HSE06 gives a (010)-oriented surface of Mg₃In₂Ga (space group Cmmm) (slab thickness = 20.4 Å) (remark: doubtful: it includes the strain energy of another functional's geometry) a γ_surf of 0.65 J m⁻².